Calculations on Th₃CeBa₄As₈ (space group #166) with r2SCAN+rVV10 yield an electrons per atom (filled shells, Th 5f) of 0.5, a band centre from the valence band top (filled shells, Th 5f) of -0.76 eV, an electrons per atom (filled shells, As 4s) of 1.6, a band centre from the valence band top (filled shells, As 4s) of -9.20 eV, an electrons per atom (filled shells, As 4p) of 4.2 and a band centre from the valence band top (filled shells, As 4p) of -1.24 eV.